Relaxed structures from a DFT study of As on Mg's site in Mg3CdTe4 (P-43m)

They can include metastable forms and reference structures, such as a clean host or a free molecule. Learned potentials proposed many of the starting structures, and made any amorphous part.

A periodic cell (AsCd6Mg17Te24, charge -1), relaxed in DD-RSH-CAM:
48
Lattice="6.4584 -6.4584 6.4584 6.4584 -6.4584 -6.4584 6.4584 12.9167 0" pbc="T T T"
Te 8.045 -4.896 -4.872
Te 11.284 -1.567 -4.85
Te 11.331 4.81 -4.869
Te 8.122 1.686 -4.76
As 5.714 -3.818 -3.788
Mg 9.879 6.643 -3.372
Mg 12.874 -3.202 -3.262
Mg 9.633 -6.455 -3.16
Mg 6.451 3.261 -3.18
Mg 12.91 3.25 -3.196
Mg 9.638 -0.048 -3.145
Te 8.174 4.887 -1.757
Te 1.741 -1.74 -1.73
Te 8.044 -1.706 -1.709
Te 11.272 -4.785 -1.642
Te 14.511 -1.628 -1.637
Te 4.843 1.671 -1.559
Te 11.234 1.673 -1.644
Te 14.619 4.713 -1.577
Te 11.233 7.94 -1.402
Mg 9.635 -3.147 -0.054
Cd 6.524 6.464 -0.113
Cd 13.023 -6.363 -0.017
Mg 16.117 -3.194 0.019
Cd 6.568 -0.064 -0.023
Cd 12.801 -0.021 -0.01
Mg 9.64 3.284 -0.038
Mg 9.845 -9.84 0.148
Cd 6.581 -6.579 0.122
Mg 3.259 -3.216 0.076
Mg 3.208 3.252 0.054
Te 11.196 -7.914 1.509
Te 14.474 1.607 1.614
Te 8.091 1.686 1.638
Te 8.064 8.108 1.65
Te 8.125 -4.777 1.674
Te 11.241 -1.657 1.674
Te 4.811 -1.573 1.675
Te 11.238 4.792 1.678
Mg 6.43 -3.211 3.22
Mg 9.665 0.027 3.212
Mg 12.886 3.197 3.225
Mg 9.654 6.469 3.232
Mg 9.729 -6.381 3.272
Te 8.105 -1.636 4.814
Te 11.233 1.655 4.83
Te 11.325 8.038 4.796
Cd 6.572 -6.569 6.342

A periodic cell (AsCd6Mg17Te24, charge -2, atomic moments summing to 0.5 μB), relaxed in DD-RSH-CAM with forces of up to 0.11 eV/Å left:
48
Lattice="6.4584 -6.4584 6.4584 6.4584 -6.4584 -6.4584 6.4584 12.9167 0" pbc="T T T"
Te 11.266 -1.613 -4.855
Te 11.286 4.91 -4.884
Te 8.045 -4.696 -4.743
Mg 9.688 -6.412 -3.41
Mg 12.873 3.289 -3.272
Mg 9.851 6.695 -3.296
Mg 9.6 -0.032 -3.239
As 4.576 -3.884 -2.629
Te 11.28 -4.791 -1.756
Te 8.051 -1.756 -1.819
Te 8.054 4.906 -1.769
Te 8.192 -8.131 -1.723
Te 14.547 -1.568 -1.705
Te 11.218 1.686 -1.709
Te 4.896 1.633 -1.625
Te 10.998 7.195 -0.764
Mg 3.466 -3.19 -0.231
Cd 12.849 -6.473 -0.118
Mg 9.678 -3.153 -0.149
Cd 6.712 -0.037 -0.122
Mg 9.68 3.369 -0.1
Mg 9.778 -9.664 -0.029
Mg 16.117 -3.149 -0.014
Cd 0.115 0.149 0.009
Cd 12.885 0.079 -0.041
Mg 3.21 3.144 0.021
Cd 6.503 6.494 0.045
Cd 6.91 -6.735 0.368
Te 4.926 -1.606 1.54
Te 11.324 -8.093 1.561
Te 14.523 -4.803 1.561
Te 11.271 -1.618 1.572
Te 8.164 1.721 1.594
Te 14.518 1.685 1.552
Te 8.106 8.241 1.599
Te 8.292 -4.747 1.72
Te 11.312 4.683 1.768
Mg 9.694 6.528 3.122
Mg 9.838 -6.524 3.222
Mg 6.479 -3.213 3.179
Mg 12.893 -3.218 3.189
Mg 9.701 0.023 3.182
Mg 6.463 3.268 3.165
Mg 12.967 3.145 3.328
Te 4.849 -4.818 4.748
Te 8.099 -8.059 4.804
Te 8.148 -1.644 4.774
Te 11.242 1.624 4.866

A periodic cell (AsCd6Mg17Te24, charge -3), relaxed in DD-RSH-CAM:
48
Lattice="6.4584 -6.4584 6.4584 6.4584 -6.4584 -6.4584 6.4584 12.9167 0" pbc="T T T"
Cd 6.547 -6.274 -6.435
Te 11.225 4.981 -4.863
Te 8.068 -4.674 -4.756
Te 11.252 -1.624 -4.836
Mg 9.708 -6.419 -3.45
Mg 12.854 3.382 -3.292
Mg 9.591 0.001 -3.243
Mg 9.767 6.8 -3.228
As 4.603 -4.084 -2.452
Te 8.067 -1.734 -1.821
Te 14.57 -1.566 -1.764
Te 11.166 1.778 -1.764
Te 8.022 4.911 -1.766
Te 8.23 -8.112 -1.746
Te 11.294 -4.825 -1.735
Te 4.917 1.632 -1.647
Te 10.982 6.998 -0.562
Mg 3.405 -3.259 -0.365
Mg 9.682 -3.156 -0.151
Cd 12.858 0.113 -0.238
Cd 12.865 -6.52 -0.064
Cd 6.696 -0.055 -0.111
Mg 9.719 3.478 -0.067
Mg 9.768 -9.643 -0.014
Mg 16.143 -3.114 -0.023
Mg 3.218 3.138 -0.01
Cd 6.536 6.468 0.106
Cd 6.92 -6.75 0.371
Te 14.523 -4.774 1.542
Te 4.891 -1.643 1.485
Te 11.287 -1.567 1.518
Te 14.464 1.657 1.452
Te 11.365 -8.156 1.614
Te 8.166 1.733 1.571
Te 8.076 8.281 1.61
Te 8.329 -4.751 1.732
Te 11.344 4.575 1.912
Mg 9.739 6.549 3.043
Mg 6.47 -3.209 3.133
Mg 9.851 -6.561 3.221
Mg 12.874 -3.188 3.157
Mg 9.716 0.05 3.175
Mg 6.458 3.243 3.172
Mg 13.07 3.069 3.392
Te 4.835 -4.784 4.734
Te 8.053 -7.98 4.824
Te 8.148 -1.637 4.751
Te 11.263 1.594 4.914

A periodic cell (AsCd6Mg17Te24, atomic moments summing to 0.5 μB), relaxed in r2SCAN+rVV10:
48
Lattice="6.4584 -6.4584 6.4584 6.4584 -6.4584 -6.4584 6.4584 12.9167 0" pbc="T T T"
Te 8.132 -4.951 -4.953
Te 11.249 -1.616 -4.832
Te 8.055 1.626 -4.826
Te 11.238 4.801 -4.796
As 6.839 -2.851 -3.612
Mg 9.663 -6.495 -3.191
Mg 12.9 -3.186 -3.241
Mg 9.68 0.026 -3.227
Mg 12.927 3.232 -3.238
Mg 6.468 3.256 -3.227
Mg 9.731 6.505 -3.168
Te 11.234 -4.775 -1.675
Te 4.916 -4.73 -1.725
Te 14.533 -1.625 -1.626
Te 4.815 1.661 -1.649
Te 11.28 1.656 -1.637
Te 8.094 4.843 -1.627
Te 14.519 4.819 -1.602
Te 8.091 11.239 -1.632
Te 8.146 -1.515 -1.491
Cd 12.876 -6.399 -0.055
Mg 16.114 -3.236 0.007
Cd 12.88 0 0
Mg 9.675 3.237 -0.002
Mg 16.088 3.161 -0.018
Mg 3.212 3.254 -0.02
Cd 6.439 6.47 -0.01
Cd 12.829 6.501 -0.042
Mg 9.726 9.62 -0.041
Mg 9.674 -3.261 0.057
Cd 6.365 0.056 0.074
Te 11.181 -8.02 1.534
Te 8.061 -4.855 1.646
Te 4.781 -1.656 1.649
Te 11.274 4.821 1.63
Te 8.088 8.088 1.622
Te 11.262 -1.63 1.652
Te 14.536 1.593 1.651
Te 8.076 1.66 1.65
Mg 6.45 -3.23 3.225
Mg 9.665 0.011 3.236
Mg 12.91 3.219 3.209
Mg 9.667 6.444 3.214
Mg 9.647 -6.448 3.275
Te 8.057 -1.616 4.825
Te 11.261 1.65 4.821
Te 11.265 8.079 4.807
Cd 12.825 6.359 6.406

A periodic cell (AsCd6Mg17Te24, charge -2, atomic moments summing to 0.5 μB), relaxed in r2SCAN+rVV10:
48
Lattice="6.4584 -6.4584 6.4584 6.4584 -6.4584 -6.4584 6.4584 12.9167 0" pbc="T T T"
Cd 6.6 -6.341 -6.394
Te 11.274 -1.6 -4.843
Te 8.113 1.678 -4.849
Te 11.322 4.904 -4.842
Te 7.955 -4.64 -4.685
Mg 9.654 -6.332 -3.365
Mg 9.916 6.727 -3.265
Mg 9.61 -0.045 -3.186
Mg 12.9 3.263 -3.238
As 4.631 -3.805 -2.639
Te 7.967 -1.732 -1.786
Te 8.116 4.882 -1.762
Te 8.242 -8.148 -1.712
Te 11.278 -4.758 -1.686
Te 14.579 -1.58 -1.692
Te 11.253 1.655 -1.669
Te 4.845 1.669 -1.577
Te 11.073 7.24 -0.752
Mg 3.457 -3.154 -0.258
Mg 9.636 -3.105 -0.114
Cd 6.593 -0.041 -0.083
Mg 9.701 3.324 -0.055
Mg 9.822 -9.655 0.034
Cd 12.898 -6.397 -0.039
Mg 16.17 -3.153 0.004
Cd 12.903 0.021 -0.042
Cd 6.55 6.432 0.02
Mg 3.15 3.188 0.06
Cd 6.939 -6.783 0.331
Te 11.369 -8.032 1.604
Te 4.847 -1.573 1.588
Te 11.284 -1.618 1.604
Te 14.535 1.649 1.556
Te 8.126 1.691 1.599
Te 8.103 8.227 1.576
Te 8.227 -4.733 1.712
Te 11.343 4.674 1.786
Mg 9.711 6.538 3.129
Mg 9.814 -6.464 3.221
Mg 6.425 -3.193 3.201
Mg 12.904 -3.23 3.229
Mg 9.687 0.028 3.204
Mg 6.463 3.267 3.187
Mg 12.992 3.117 3.341
Te 8.08 -8.02 4.795
Te 4.86 -4.838 4.802
Te 8.098 -1.609 4.801
Te 11.275 1.593 4.891
